Computed values

With ωB97M-V//r²SCAN+rVV10, we obtain for octafluorocyclobutane adsorbed on Si(110), with one H on each top Si atom (non-dissociative adsorption, θ = 0.80 nm⁻²) (remark: not checked against measurements) an adsorption energy (negative if bound) of -0.31 eV.